DFT results

Zn5Ge3O8 [Cm], at 1 GPa / rev-vdW-DF2 / density 6.002 g cm⁻³ / avg. NN distance rNN 1.941 Å / mean Zn-site bond distance (CN = 4) 2.113 Å
Pd₂Mg₃ [P-3m1, No. 164] / DFT (PBEsol) / density 5.138 g cm⁻³ / avg. NN distance rNN 2.672 Å / unit cell dimension a 4.451 Å / lattice parameter c 5.382 Å / d_avg (Mg site to first-shell neighbours) 2.892 Å